DFT results

[DFT (PBEsol)] SiO2(101) (α-cristobalite, 4.9 single silanols/nm²), band of the O-H stretch of weakly hydrogen-bonded OH bonded to Hf and Si (one mode per cell) at the reacting site after the step Hf-O-H* + HfCl4 → Hf-O-HfCl3* + HCl (earlier: HfCl4 binds at O-H and loses Cl as HCl, then H2O replaces the grafted group's Cl with OH, releasing HCl (three times)), 1.6 nm² cell (remark: such values missed their lab check in r2SCAN+rVV10; the product may have lower forms): vibrational frequency in the harmonic approximation = 3433 1/cm
[scalar-relativistic ωB97M-V] two-atom system of uncharged He and Sc in free space, lowest electronic state found, relative to the separate atoms (remark: not checked against measurements): interaction energy at a separation of 0.6 Å = 79.26 eV, interaction energy at a separation of 0.7 Å = 51.06 eV, interaction energy at a separation of 0.8 Å = 34.39 eV, interaction energy at a separation of 0.9 Å = 23.46 eV, interaction energy at a separation of 1 Å = 15.91 eV, interaction energy at a separation of 1.1 Å = 10.68 eV
[HSE06 hybrid DFT] vacancy of Se in free-standing monolayer PdSe2 (pentagonal) (remark: such values missed their lab check): (-/2-) double acceptor level above the valence band = 2.53 eV, (-/2-) double acceptor level below the conduction band = -0.31 eV, (-1/-2) charge transition level relative to the vacuum level = -3.45 eV
[transition-state theory on optB88-vdW//r2SCAN+rVV10] W (110), bare, tetrakis(dimethylamido)hafnium adsorbed on a full inhibitor layer of benzaldehyde (bound by benzaldehyde → C7H5O* + ½ H2; 2.0 per nm²), less one molecule per cell,, 1.48 nm² cell, gas at 10 Pa (remark: not checked against measurements; with estimated vibrations): common logarithm of the fraction of sites occupied by the intact molecule at equilibrium at 250 °C, disregarding reactions = -0.5
[HSE06 hybrid DFT] diamond-cubic Ge (Fd-3m), Co on Ge's site, in its lowest form at each charge: hydrostatic strain-induced shift in formation energy for charge state q = 0 at ΔV/V = -1.5% = -17 meV, hydrostatic strain-induced shift in formation energy for charge state q = 0 at ΔV/V = +1.5% = 13 meV, E_f(ε) − E_f(0) for charge state q = 0, biaxial strain ε = -2% in the (001) plane, most favorable orientation = -239 meV, E_form(ε = -1%) − E_form(ε = 0), uniaxial σ ∥ [110], q = 0, lowest-energy orientation = -49 meV, E_form(ε = +1%) − E_form(ε = 0), uniaxial σ ∥ [110], q = 0, lowest-energy orientation = -47 meV
[B2GP-PLYP-D3(BJ)//ωB97X-D3(BJ)] gas-phase dissociative electron attachment e⁻ + SH(OEt) → S(OEt)⁻ + H (remark: not checked against measurements): thermochemical threshold at 0 K = 1.55 eV
[r2SCAN meta-GGA] amorphous In-Ga-Zn oxide (In:Ga:Zn = 1:3:6), O atom (bonded to 1 Ga and 3 Zn; 3.73 Å from the defect) at an O vacancy (charge +2; the missing O was bonded to 1 Ga and 3 Zn; nearest metals Zn at 2.1 Å, Ga at 2.3 Å, Zn at 2.5 Å, Zn at 2.6 Å and Zn at 3.1 Å) (remark: not checked against measurements; a learned potential made the glass; includes a lasting rearrangement of the glass; without the cell's charged background, about 0.2 eV higher per unit of positive charge; with the core hole its sign may differ): O 1s binding energy shift without final-state effects, relative to the O average in the defect-free film = -0.33 eV, initial-state chemical shift of the O 1s XPS binding energy from the same atom's defect-free value = 0.13 eV
[DFT (PBEsol)] Ni, N_i center, in the lowest form on its migration path (remark: the same calculation in RPBE missed its lab check): one third of the trace of the isotropic elastic dipole tensor, Tr(P)/3 (positive if the defect expands the lattice) = 10.8 eV
[r2SCAN + a Boltzmann size-effect model] orthorhombic ScGe (Cmcm), (011) top surface, current along [100], single crystal with fully diffuse surfaces (remark: not checked against measurements; its bulk resistivity comes from a calculation that missed its lab check): square-wire resistivity at 295 K and 5 nm linewidth = 202 μΩ cm, square-wire resistivity at 295 K and 10 nm linewidth = 131 μΩ cm, square-wire resistivity at 295 K and 20 nm linewidth = 95.0 μΩ cm
[r2SCAN+rVV10] clean InP(001)-2×4 with mixed dimers, neutral Ge atom on In's site, 2.77 nm² cell (remark: this method missed its lab check): segregation energy from the 6th layer to the outermost layer, negative when segregation is favoured = -0.66 eV, segregation energy from the sixth atomic layer to the second atomic layer (a fourfold site next to one cation) (negative if favourable) = -0.59 eV, segregation energy from the sixth atomic layer to the second atomic layer (a fourfold site next to two cations) (negative if favourable) = -0.81 eV, segregation energy from the sixth atomic layer to the second atomic layer (a threefold site next to one cation) (negative if favourable) = -0.63 eV, segregation energy from the sixth to the fourth atomic layer, negative if favourable = -0.41 eV
[HSE06-D3(BJ)//r2SCAN+rVV10] amorphous Si3N4 with surface densities of 4.3 NH2 and 4.3 NH per nm², pinacolborane adsorbed, 1.16 nm² cell (remark: not checked against measurements; one patch of a glass that a learned potential made; the slab has a lower form): energy change on adsorption of the intact molecule (negative if bound) = -1.01 eV
[B2GP-PLYP-D3(BJ)//ωB97X-D3(BJ)] ionizing collision of an electron with a free CCl3O molecule producing COCl2 + Cl⁺ + 2e, parent molecule: trichloromethoxy radical (remark: not checked against measurements): thermochemical threshold at 0 K = 12.07 eV
[PBE0-D3(BJ)] gas-phase reaction ReCp(CO)2(PEt3) → ReCp(CO)(PEt3) + CO: reactant Re-C distance to the leaving group = 1.887 Å, Σ(Wiberg-Mayer bond orders) to the leaving ligand = 1.27, compliance-based force constant of the bond that breaks = 426 N/m, q_Bader(LG), reactant (LG = leaving group) = -0.42 e, ΔE_elec for dissociation into unrelaxed fragments = 373 kJ/mol
[HSE06-D3(BJ)//r2SCAN+rVV10] bare (100) facet of MgO, reaction Mg(acac)2* + 2 H* (on O) → Mg vacancy holding 2 H + Mg(acac)2(g) at a top Mg atom (originally bonded to 5 O), 1.41 nm² cell (remark: not checked against measurements; a state may be metastable; crowded by its periodic images): etch product desorption energy = 3.12 eV
[r2SCAN on r2SCAN+rVV10 geometries] niobium-doped 2H-MoTe2 (P63/mmc) at a doping concentration of 1.6×10²¹ cm⁻³ (12.5% of Mo sites), bulk layered crystal, periodic array of neutral dopants, at the undoped r2SCAN+rVV10 lattice, no spin-orbit coupling (remark: not checked against measurements): valence-band shift ΔE_v relative to the undoped crystal, aligned at the host cores = 0.138 eV, remaining spectral weight at the top of the valence band = 94 %, niobium character of the valence band edge = 8.6 %, doping-induced conduction band edge shift (aligned at the host cores) = 0.080 eV, conduction-band-edge spectral weight after doping = 94 %, percentage contribution of niobium to the conduction band minimum (CBM) = 3.7 %
[ωB97M-V/C-PCM//B3LYP-D4 with no outer waters] displacement of H2O from neutral [CrCl3(H2O)3] by Cl⁻ in water to give the [CrCl4(H2O)2]⁻ anion (remark: the same calculation in ωB97M-V/SMD missed its lab check): base-10 logarithm of the binding constant K at 25 °C = 2.2
[ωB97M-V//ωB97X-D3(BJ)] gaseous TaClBr4, name: tetrabromochlorotantalum (remark: not checked against measurements): vertical IP = 10.23 eV, first adiabatic ionization energy (cation relaxes to a rearranged structure) = 9.36 eV, vertical electron affinity EA_v = 2.67 eV, AEA = 2.96 eV, anion VDE = 3.17 eV
[r2SCAN+rVV10] Mg and Nb co-doped wurtzite GaN (33.3% and 16.7% of cation sites, respectively), stress-free, one quasi-random Ga24Mg16Nb8N48 cell: theoretical density = 4.915 g/cm³, effective IR-active phonon frequency for E ⊥ c = 515 1/cm, effective frequency of polar phonons polarised along c = 464 1/cm
[ωB97M-V//ωB97X-D3(BJ)] gaseous Mo(CO)4(N2), name: tetracarbonyl(dinitrogen)molybdenum: RMS radius of the excess-electron orbital in the relaxed anion = 2.2 Å
[HISS] hexagonal La2O3 (P-3m1), vacancy of O, on the O site with 4 La neighbours at a mean 2.39 Å, net spin 1 μB at charge -1 and 2 μB at charge -2, in a metastable form at charge -1 (remark: one charge is never the lowest (negative U); the spin is unsure; the host also self-traps holes; such values missed their lab check): luminescence band width at 0 K for capture of a hole by the defect with charge -2 = 0.39 eV
[HSE06 on r2SCAN geometries] In-Ga-O in the amorphous phase (In:Ga at. ratio 1:5), In atom (neighbours O at 2.04, 2.05, 2.23, 2.28, 2.40 and 2.48 Å; nearest metal Ga at 3.27 Å; 5.2 Å from the defect) at an O vacancy (charge +1; the missing O was bonded to 1 In and 2 Ga; nearest metals In at 2.0 Å, Ga at 2.0 Å, Ga at 3.1 Å, Ga at 3.1 Å and Ga at 3.5 Å) (remark: not checked against measurements; a learned potential made the glass; this method's Ga and In couplings were 30 to 70% too small in two measured radicals; the isotropic part lacks core polarization; this form is never the stable one in HSE06): A_iso(¹¹⁵In) = 69.1 MHz, smallest-magnitude eigenvalue of the In-115 hyperfine matrix = 67.1 MHz, ¹¹⁵In A-tensor principal value (middle by absolute value) = 67.4 MHz, ¹¹⁵In A-tensor principal value (largest by absolute value) = 72.9 MHz
[r2SCAN+rVV10] bare α-Al2O3(0001), C atom (bonded to H and 2 C, and to Al of the surface) of intact adsorbed ZrCp(NMe2)3, coverage 0.73 per nm² (remark: partly dissociated, with a bond stretched by over 18%; at best metastable, as a reacted form is lower): bond distance R(C–H) = 1.09 Å, minimum C–C bond length = 1.41 Å, length of the longest carbon–carbon bond = 1.46 Å, distance from adsorbate C to the bonded surface Al atom = 2.13 Å, perpendicular height above the outermost heavy atom of the adsorbate-free substrate = 2.5 Å
[harmonic transition-state theory on r2SCAN+rVV10//rev-vdW-DF2] surface reaction TaI5(ads) + AlH2(ads) → TaI4(ads) + AlH2I(ads) on Al-terminated Al3Ta(110) (remark: the same calculation in rev-vdW-DF2 missed its lab check on barriers; a lower minimum lies just before the saddle; further bonds break past the saddle): log10 of the forward rate coefficient in s⁻¹ per surface site at 200 °C, for unit coverages of the reactants = 11.3, log10 of the forward rate coefficient in s⁻¹ per surface site at 300 °C, for unit coverages of the reactants = 11.5, log10 of the forward rate coefficient in s⁻¹ per surface site at 400 °C, for unit coverages of the reactants = 11.6
[RPBE//rev-vdW-DF2] adlayer of tmeda on Al/Ni-terminated NiAl(110), 1.64 nm² cell, tmeda: tetramethylethylenediamine (remark: not checked against measurements): average adsorption energy per adsorbate at a coverage of 0.6 nm⁻² (negative if bound) = 0.00 eV, average adsorption energy per adsorbate at a coverage of 1.2 nm⁻² (negative if bound) = 0.24 eV, average adsorption energy per adsorbate at a coverage of 1.8 nm⁻² (negative if bound) = 0.38 eV, average adsorption energy per adsorbate at a coverage of 2.4 nm⁻² (negative if bound) = 0.42 eV